Calculated properties

Tb8Rh5C12 (C2/m) | r²SCAN | product of resistivity and electron mean free path along the least favourable axis 61.0 ×10⁻¹⁶ Ω m²
Ca2NiGe2 (C2/m) | r²SCAN | product of resistivity and electron mean free path along the least favourable axis 41.2 ×10⁻¹⁶ Ω m²
Cu5Ga2S7 (C2) | r²SCAN | product of resistivity and electron mean free path along the least favourable axis 25.5 ×10⁻¹⁶ Ω m²
HoCo2Si2 (I4/mmm) | r²SCAN | product of resistivity and electron mean free path along the least favourable axis 18.5 ×10⁻¹⁶ Ω m²
Na3BaYb2BiSb2 (Amm2) | r2SCAN+rVV10 | product of resistivity and electron mean free path along the least favourable axis 696 ×10⁻¹⁶ Ω m²
Ba2PdSn3 (Fmmm) | r²SCAN | product of resistivity and electron mean free path along the least favourable axis 72.9 ×10⁻¹⁶ Ω m²
CaAlSi2 (P-3m1) | r²SCAN | product of resistivity and electron mean free path along the least favourable axis 92.1 ×10⁻¹⁶ Ω m²
La2P3 (R-3m) | r²SCAN | product of resistivity and electron mean free path along the least favourable axis 306 ×10⁻¹⁶ Ω m²
Ti2Ni3Zn (P-3m1) | r²SCAN | product of resistivity and electron mean free path along the least favourable axis 16.9 ×10⁻¹⁶ Ω m²
Ta5Ru (P4/mmm) | r²SCAN | product of resistivity and electron mean free path along the least favourable axis 21.3 ×10⁻¹⁶ Ω m²
SnSbTe2 (P4/mmm) | r2SCAN+rVV10 | product of resistivity and electron mean free path along the least favourable axis 11.8 ×10⁻¹⁶ Ω m²
Li3AmS3 (R-3) | r²SCAN | product of resistivity and electron mean free path along the least favourable axis 199 ×10⁻¹⁶ Ω m² | spin polarization of the current 100 %
EuZnPH (P63mc) | r²SCAN | product of resistivity and electron mean free path along the least favourable axis 120 ×10⁻¹⁶ Ω m² | spin polarization of the current 62 %
Sr2RuN3 (C2/c) | r²SCAN | product of resistivity and electron mean free path along the least favourable axis 80.4 ×10⁻¹⁶ Ω m²
Ca3Ta3VN8 (R-3m) | r²SCAN | product of resistivity and electron mean free path along the least favourable axis 42.2 ×10⁻¹⁶ Ω m² | spin polarization of the current -34 %
LaNi2B2 (C2/c) | r²SCAN | product of resistivity and electron mean free path along the least favourable axis 20.0 ×10⁻¹⁶ Ω m²